## orthorhombic K2PbO3 [Cmcm, orthorhombic]
GGA-PBE results
calculated E_gap: 1.2 eV

## Sn2S3Se [P3m1], at 2 GPa
rev-vdW-DF2 results
calculated E_gap: 0.5 eV

## orthorhombic Nb2CS [Pmc21, orthorhombic], at 4.5 GPa
r²SCAN+rVV10 results
calculated E_gap: 0.0 eV
measured: Nb2CS (P63/mmc) at ambient pressure: band gap = 0 eV (a metal, no gap)

## trigonal In2GaBN4 [P3m1, trigonal]
PBE0@PBE results
calculated E_gap: 1.7 eV

## triclinic Si3GeN4SeO [P1, triclinic]
GGA-PBE results
calculated E_gap: 3.4 eV

## monoclinic Cd2WMoO8 [P2, monoclinic], +1.2% uniaxial strain along [001]
GGA-PBE results
calculated E_gap: 2.4 eV

## GeSi2N4 [P21/m]
GLLB-SC results
calculated E_gap: 5.6 eV

## CuGaSTe [R3m]
GGA-PBEsol results
remark: doubtful: the gap is so narrow that the bands may be crossed or inverted
calculated E_gap: 0.1 eV